Computed values

Crystal; Case; Method; Remark; Result
rutile TiO2 with 2 Gd for Ti and 1 O vacancy in 8 formula units; lowest arrangement found, stress-free, space group C2; HSE06 on r²SCAN+rVV10 geometries; "not checked against measurements; 4f levels left out"; theoretical VBM–CBM gap 4.19 eV
Ga-doped layered hexagonal Al₀.₇₅Sc₀.₂₅N (8.33% of cation sites, layers held flat); σ = 0, single SQS configuration, Al₃₂Sc₁₂Ga₄N₄₈; r²SCAN+rVV10; the same calculation in HSE06 missed its lab check; theoretical VBM–CBM gap (counting any defect levels) 2.28 eV
polar o-Hf₀.₅Zr₀.₅O₂ co-doped on the cation sublattice with Lu (12.5%) and Nb (12.5%); zero stress, one Hf₁₂Zr₁₂Lu₄Nb₄O₆₄ SQS supercell, best unconstrained minimum-energy path found for switching 32 f.u.; HSE06 on r²SCAN+rVV10 geometries; -; theoretical VBM–CBM gap (at the transition state) 4.75 eV
rutile TiO₂ codoped with 1 Al_Ti and 1 Ta_Ti per 8 f.u.; energetically most favorable arrangement found, stress-free monoclinic cell (Cm); HSE06 on r²SCAN+rVV10 geometries; not checked against measurements; theoretical VBM–CBM gap 3.56 eV
wurtzite Al0.75Sc0.25N with Y on 12.5% of the cation sites; stress-free, one quasi-random Al30Sc12Y6N48 cell, lowest unconstrained path found for polarization reversal in 48 formula units; HSE06 on r²SCAN+rVV10 geometries; -; theoretical VBM–CBM gap (at the transition state) 3.87 eV
antipolar Pbca phase of Hf₀.₅Zr₀.₅O₂ with 6.25% of the cations replaced by La, another 3.12% by Si and 1.56% of the O atoms removed for charge compensation; σ = 0, single SQS configuration, Zr₁₅Hf₁₄La₂SiO₆₃; r²SCAN+rVV10; not checked against measurements; theoretical VBM–CBM gap (counting any defect levels) 4.21 eV
TiO₂ (anatase, 16 f.u. cell, 1 Hf in place of Ti); relaxed to zero stress, P4̄m2 symmetry; DD-PBE0 on r²SCAN+rVV10 geometries; not checked against measurements; theoretical VBM–CBM gap 3.55 eV
ZB Ga₀.₇₅Sc₀.₂₅N containing 2.08% lanthanum (cation basis); σ = 0, single SQS configuration, Ga₃₅Sc₁₂LaN₄₈; DFT-PBEsol; the same calculation in HSE06 missed its lab check; theoretical VBM–CBM gap (counting any defect levels) 1.93 eV
wurtzite Al₀.₆₇Sc₀.₃₃N co-doped with Be on 8.33% of cation sites and O on 8.33% of anion sites; σ = 0, single SQS configuration, Al₂₈Sc₁₆Be₄N₄₄O₄; DFT-PBEsol; the same calculation in HSE06 missed its lab check; theoretical VBM–CBM gap (counting any defect levels) 2.88 eV
polar o-HfO₂ co-doped on the cation sublattice with Sc (3.12%) and Ta (3.12%); unstressed, one Hf₃₀ScTaO₆₄ SQS, uniform polarization inversion, SA-type oxygen displacement across the cation planes, Pbcm structure on the path; HSE06 on r²SCAN+rVV10 geometries; -; theoretical VBM–CBM gap (at the transition state) 5.42 eV
rutile TiO₂/SiO₂ (100) superlattice; period: 5 + 1 cation planes, stress: zero, space group: P2/m; r²SCAN+rVV10; not checked against measurements; theoretical VBM–CBM gap 2.01 eV
perovskite-type SrTiO₃ in which hafnium replaces 1 of the titanium atoms in 4 formula units; (001) film, -1% epitaxial strain, P4 structure; HSE06 on r²SCAN+rVV10 geometries; "not checked against measurements; functionals give different space groups; for one orientation of the dopants"; theoretical VBM–CBM gap 3.60 eV
boron-doped wurtzite AlN, 25% of cation sites, column-ordered along the c direction; Al₃₆B₁₂N₄₈ cell at its equilibrium lattice parameters; hybrid DFT (HSE06); this method missed its lab check; theoretical VBM–CBM gap (counting any defect levels) 5.86 eV
rutile TiO₂; (110)-oriented film under +1% biaxial strain, space group Imma; DD-PBE0 on r²SCAN+rVV10 geometries; "not checked against measurements; its symmetry isn't settled"; theoretical VBM–CBM gap 3.03 eV
Sr₃Ti₂O₇ in the Ruddlesden-Popper structure; (001)-oriented film under +1% biaxial strain, space group I4/mmm; HSE06 on r²SCAN+rVV10 geometries; not checked against measurements; theoretical VBM–CBM gap 3.41 eV
orthorhombic Pca2₁ HfO₂; unstrained; hybrid DFT (HSE06); -; theoretical VBM–CBM gap 6.14 eV